Calculated properties

1. I6 Lu1 Sb1 (C2), +2% biaxial strain in the (001) plane: r2SCAN+D3(BJ) largest Lu–ligand distance in the first coordination shell 2.984 Å, perpendicular strain ε⊥ along the (001) normal -0.872 %
2. Li1 Lu2 O6 Ru1 (P2_1/c), -0.8% uniaxial strain along [010]: HSE largest Lu–ligand distance in the first coordination shell 2.838 Å, average transverse strain 0.404 %
3. LuTaSe4 (P2/c), -1% uniaxial strain along [010]: HSE largest Lu–ligand distance in the first coordination shell 3.022 Å, average transverse strain 0.305 %
4. LuTaS4 (C2/c), +1.5% uniaxial strain along [001]: HSE largest Lu–ligand distance in the first coordination shell 2.859 Å, average transverse strain -0.460 %